DFT results

1. MoS2 (P-6m2, #187): r2SCAN+rVV10 monolayer EA 4.39 eV, layer thickness d (between outermost atomic centres) 3.11 Å, strain ε of the layer when freed from the bulk 0.0 %, bulk interlayer spacing 6.81 Å, min. interlayer contact length 3.70 Å
2. TaO2Br (Cmcm, #63): r2SCAN+rVV10 monolayer EA 5.30 eV, layer thickness d (between outermost atomic centres) 6.94 Å, strain ε of the layer when freed from the bulk 0.0 %, bulk interlayer spacing 9.69 Å, min. interlayer contact length 3.83 Å
3. NbMoTe4 (Pm): r2SCAN+rVV10 monolayer EA 5.09 eV, layer thickness d (between outermost atomic centres) 3.74 Å, bulk interlayer spacing 6.87 Å, min. interlayer contact length 3.81 Å
4. SrHI (P4/nmm, #129): r2SCAN+rVV10 monolayer EA 2.36 eV, layer thickness d (between outermost atomic centres) 5.80 Å, strain ε of the layer when freed from the bulk -1.5 %, bulk interlayer spacing 8.38 Å, min. interlayer contact length 4.14 Å
5. Mn2MgI6 (C2/m, #12): r2SCAN+U+rVV10 monolayer EA 3.22 eV, layer thickness d (between outermost atomic centres) 3.34 Å, strain ε of the layer when freed from the bulk 0.0 %, bulk interlayer spacing 6.88 Å, min. interlayer contact length 4.27 Å
6. ZrI2 (P21/m): r2SCAN+rVV10 monolayer EA 3.80 eV, layer thickness d (between outermost atomic centres) 4.40 Å, strain ε of the layer when freed from the bulk 0.0 %, bulk interlayer spacing 7.50 Å, min. interlayer contact length 4.11 Å
7. LiY(BH4)4 (P-42m): r2SCAN+rVV10 monolayer EA 2.02 eV, layer thickness d (between outermost atomic centres) 3.63 Å, strain ε of the layer when freed from the bulk 0.0 %, bulk interlayer spacing 5.54 Å, min. interlayer contact length 2.51 Å
8. Mn2PdO6 (P-31m): r2SCAN+U+rVV10 monolayer EA 6.30 eV, layer thickness d (between outermost atomic centres) 1.93 Å, strain ε of the layer when freed from the bulk -0.2 %, bulk interlayer spacing 4.37 Å, min. interlayer contact length 2.90 Å
9. NiS2 (R-3m, #166): r2SCAN+rVV10 monolayer EA 5.37 eV, layer thickness d (between outermost atomic centres) 2.37 Å, strain ε of the layer when freed from the bulk -0.3 %, bulk interlayer spacing 5.31 Å, min. interlayer contact length 3.52 Å
10. SnHPO3 (Cc, #9): r2SCAN+rVV10 monolayer EA 1.91 eV, layer thickness d (between outermost atomic centres) 4.62 Å, bulk interlayer spacing 6.06 Å, min. interlayer contact length 2.74 Å
11. GaTe (C2/m, #12): r2SCAN+rVV10 monolayer EA 3.90 eV, layer thickness d (between outermost atomic centres) 3.57 Å, bulk interlayer spacing 6.33 Å, min. interlayer contact length 4.08 Å
12. Bi2Sr5Te2S6 (P-3m1, #164): r2SCAN+rVV10 monolayer EA 4.05 eV, layer thickness d (between outermost atomic centres) 24.39 Å, strain ε of the layer when freed from the bulk 0.0 %, bulk interlayer spacing 27.58 Å, min. interlayer contact length 4.02 Å